pristine β-Si3N4(0001), band of the umbrella of CH3 bonded to N (4 modes per cell) at the reacting site after the step Hf(NEtMe)4 → Hf(NEtMe)3* + NEtMe*, slab model with a cell area of 1.5 nm² / r²SCAN+rVV10 (remark: not checked against measurements; the product may have lower forms) / infrared intensity per cell for polarization perpendicular to the surface: 4.6 km/mol
anatase TiO2 with 1 In for Ti and 1 P for Ti in 8 formula units, lowest arrangement found, stress-free, space group Cm, the ideal anatase cell's axes a ≤ b / PBEsol on r²SCAN+rVV10 geometries (remark: this method missed its lab check) / ε_∞ along a: 6.25 / high-frequency dielectric constant along b: 5.72 / ε_∞ (E ∥ c): 5.32
adsorbed layer of Mo atoms on Si-terminated tetragonal MoSi2(112), periodic surface cell of 1.24 square nanometres / rev-vdW-DF2 (remark: the surface itself rearranges; at best metastable in rev-vdW-DF2; lies above a mixture of thinner and denser layers in rev-vdW-DF2; may be far too high, as forms that rebuild the surface were set aside) / WF at 12.9 per nm²: 4.32 eV / average QTAIM (Bader) charge per adsorbate at 12.9 nm⁻²: 0.07 e
gaseous In(OiPr)3⁺, doublet, cation of: triisopropoxoindium / ωB97X-D3(BJ) / zero-point energy: 7.989 eV
gaseous CuCp, name: (cyclopentadienyl)copper / binary-encounter-Bethe (BEB) theory on Hartree-Fock orbitals with an ωB97M-V threshold (remark: not checked against measurements; Hartree-Fock's electronic state may differ from DFT's) / total electron impact ionisation cross-section at 8 eV: 0.126 Å² / total electron impact ionisation cross-section at 10 eV: 0.941 Å² / total electron impact ionisation cross-section at 12 eV: 1.68 Å² / total electron impact ionisation cross-section at 15 eV: 2.82 Å² / total electron impact ionisation cross-section at 20 eV: 5.09 Å² / total electron impact ionisation cross-section at 30 eV: 8.71 Å²
aqueous cleavage of the Si-O bond of SiH2(SiH3)-OH (a cluster model of silicon) by HF with H3O⁺, 3 extra explicit H2O, [preassociated etchant] = 1 M, associative mechanism / DLPNO-CCSD(T)/CBS//B3LYP-D4 plus ωB97M-V/SMD solvation (remark: this method missed its lab check) / Gibbs free energy of association of the separated reactants into the reactant complex at 25 °C: 26.2 kJ/mol / Gibbs free energy of the first transition state (Si-F bond formation and 2 H transfers) relative to the separated reactants at 25 °C: 55.4 kJ/mol / free energy of the adduct intermediate relative to the isolated reactants at 25 °C: 14.4 kJ/mol / relative Gibbs energy of the post-reaction complex (25 °C, separated reactants as zero): -1.1 kJ/mol
zincblende SiGe, B substitutional on Si adjacent to a missing Si atom, an ordered alloy, charge -1, Cs symmetry, local vibrational mode: the highest of 3, mainly a stretch of Ge-B / PBEsol at r²SCAN's lattice (remark: another spin is lower in r2SCAN) / harmonic frequency calculated in the 64-atom host supercell with one k-point: 558 cm⁻¹
S substituting for Sc at the coincidence interface of Al3Sc(111) with Ti-terminated TiN(111), most stable site, one solute atom per 0.87 nm², matched at 1:4 surface cells, rotated by 0°, TiN strained by -3.4% and -3.4% / r2SCAN meta-GGA (remark: an idealized interface, with no sites tried inside the TiN) / shortest S-Ti distance from the solute: 2.40 Å / shortest S-Al distance from the solute: 2.94 Å / Bader charge of the sulfur solute: -1.44 e / magnetic moment of the S solute (Hirshfeld): 0.00 μB / sulfur solute atomic volume from Voronoi analysis: 16.2 Å³
reaction Rh(acac)(cod)* → Rh(cyclo[CH2CH2CHCHCH2CHCHCH])(acac)* + H* on Rh(111) precovered with 1.3 acac per nm², 1.57 nm² cell, acac: acetylacetonate, cod: 1,5-cyclooctadiene / r²SCAN+rVV10//rev-vdW-DF2 (remark: the same calculation in rev-vdW-DF2 missed its lab check on clean surfaces' barriers; any barrier to entering the layer is left out; the slab's lower magnetic state isn't used) / apparent activation energy relative to the gas-phase reactant: -2.29 eV
surface reaction CH3C(CH3)NC(CH3)NC(CH2)CH2(ads) + O(ads) → CH3C(CH2)NC(CH3)NC(CH2)CH2(ads) + OH(ads) on Cu(111) / harmonic transition-state theory on optB88-vdW//rev-vdW-DF2 (remark: the same calculation in rev-vdW-DF2 missed its lab check on barriers) / 200 °C forward rate constant per site at unit coverages, log10(k/s⁻¹): 10.2 / 300 °C forward rate constant per site at unit coverages, log10(k/s⁻¹): 10.4 / 400 °C forward rate constant per site at unit coverages, log10(k/s⁻¹): 10.6 / lg(k_rev/s⁻¹) at 300 °C, site-normalised, unit coverages: 7.2
amorphous HfO2 with 6.7 OH per nm², diethyl sulfide adsorbed, 1.19 nm² cell / transition-state theory on r²SCAN+rVV10 (remark: not checked against measurements; one patch of a glass that a learned potential made) / Arrhenius activation energy E_a,des for desorption of the intact molecule, T = 250 °C: 1.09 eV / lg(A/s⁻¹) for desorption of the undissociated molecule, T = 250 °C: 16.9 / log10 of the rate coefficient for molecular desorption in s⁻¹ at 150 °C: 3.9 / log10 of the rate coefficient for molecular desorption in s⁻¹ at 250 °C: 6.4 / log10 of the rate coefficient for molecular desorption in s⁻¹ at 350 °C: 8.0 / log10 of the rate coefficient for molecular desorption in s⁻¹ at 450 °C: 9.2
perovskite (SrTiO3)_4 containing 1 Sr-site La and 1 Ti-site Al, most favorable arrangement found, cell and ions relaxed, space group P2, referred to pseudo-cubic axes a ≤ b ≤ c / PBEsol on r²SCAN+rVV10 geometries (remark: not checked against measurements) / average strontium Born charge along a: 2.52 e / site-averaged b-axis Born effective charge of strontium: 2.58 e / mean Born effective charge Z*_cc of Sr: 2.66 e / average lanthanum Born charge along a: 4.38 e / site-averaged b-axis Born effective charge of lanthanum: 4.11 e / mean Born effective charge Z*_cc of La: 4.33 e
AlN(0001) surface terminated by NH2 on three quarters of the top Al and by NH3 on the remaining quarter, reaction N-H* + Hf(MeCp)2Me2 → N-Hf(MeCp)Me2* + MeCpH (Hf(MeCp)2Me2 = dimethylbis(methylcyclopentadienyl)hafnium), 1.00 nm² periodic slab model / r²SCAN+rVV10 (remark: this method missed its lab check on barriers; a higher saddle may lie on the way; a lower path may exist; crowded by its periodic images; the polar slab has an unscreened field) / activation barrier from the adsorbed state: 2.62 eV / transition-state energy relative to the separated reactants: 1.88 eV
Ti(NH2)I3* dissociation into TiI3* and NH2* on the N/Ti-terminated TiN(100) surface / optB88-vdW//rev-vdW-DF2 (remark: this method puts whole depositions too far uphill) / ΔE of reaction with adsorbates at infinite separation: 1.50 eV
NH2N* → NH2* + N* on Ni(111) / rev-vdW-DF2 (remark: not checked against measurements) / ΔE of reaction with adsorbates at infinite separation: -0.82 eV
adatom in the W/bcc-W(321) system, in a larger supercell of 144 lattice sites, no surface reconstruction / RPBE (remark: the same calculation in r2SCAN missed its lab check) / energy barrier to migration parallel to [-111]: 0.94 eV
anatase TiO2 with 1 Ca for Ti and 2 Ta for Ti in 16 formula units, lowest arrangement found, stress-free, space group P1 / HSE06 on r²SCAN+rVV10 geometries (remark: not checked against measurements) / calculated band gap: 3.65 eV
the reaction SiCl2OCH(CH2N(CH3)2)(CH3)* → SiClOCH(CH2N(CH3)2)(CH3)* + Cl* on Ni-terminated δ-Ni2Si(100) (axes b < a < c) / RPBE//rev-vdW-DF2 (remark: not checked against measurements) / ΔE of reaction with adsorbates at infinite separation: -0.18 eV
wurtzite-type GaN substituted with beryllium on 12.5% of the cation sites and compensating nitrogen vacancies on 4.17% of the nitrogen sites, zero pressure, one Ga42Be6N46 SQS, single-domain state / DFT (PBEsol) (remark: not checked against measurements) / piezoelectric coefficient e33: 0.71 C m⁻² / piezoelectric coefficient e31: -0.42 C m⁻² / piezoelectric coefficient e15: -0.27 C m⁻² / e31,f piezoelectric coefficient of a substrate-clamped film: -0.59 C m⁻²
InGaZnO4 (P2/m), missing Ga atom adjacent to H in an interstitial position, Ga and Zn ordered in rows, charge -2, atom: O with 1 Ga at 1.81 Å and 2 Zn at 1.90 to 2.02 Å, 2.1 Å from the defect / r2SCAN meta-GGA / ground-state Bader charge of O: -1.27 e / Δq_Bader(O) relative to the pristine bulk: 0.03 e
Si(110) at 1 ML H coverage (one H on every top-layer Si), reaction Si-H* + SiHCl3 → Si-SiCl3* + H2, 1.25 nm² periodic slab model / rev-vdW-DF2//r²SCAN+rVV10 (remark: r2SCAN+rVV10 missed its lab check on barriers) / activation barrier from the adsorbed state: 2.45 eV / transition-state energy relative to the separated reactants: 2.15 eV
hydrolytic cleavage of the silicon–tin bond of the SiGeSn model compound SiF3-SnH3 by H2O in an aqueous medium, 3 additional explicit water molecules, pure water, associative mechanism / ωB97M-V/SMD//B3LYP-D4 (remark: this method missed its lab check) / overall free-energy barrier ΔG‡ (25 °C, largest climb from the reactants or any earlier minimum): 55.2 kJ/mol / lg(k/s⁻¹) per bond from Eyring theory in pure H2O at 25 °C: 3.1
SnO2 (P42/mnm) with F on 1.56% of the O sites (8.6×10²⁰ cm⁻³), periodic array of neutral dopants, at the undoped r2SCAN lattice, no spin-orbit coupling / TASK on r²SCAN geometries (remark: the same calculation in HSE06 missed its lab check) / calculated change in E_g on adding as many electrons to the undoped host in jellium: -0.013 eV / absorption-edge blueshift for the pristine host with as many added electrons and a uniform compensating background: 1.193 eV / optical mass of the pristine host at the same free-electron density with compensating jellium: 0.387 mₑ / unscreened ħω_p (undoped host, same electron count, jellium background): 1.75 eV
Ag_Al in Al3Ta(110) (Al termination, depth 5.3 Å) / RPBE on rescaled rev-vdW-DF2 geometries (remark: the same calculation in rev-vdW-DF2 missed its lab check on pure metals) / formation energy of substitutional Ag on the Al site (referenced to the elemental solids): 1.00 eV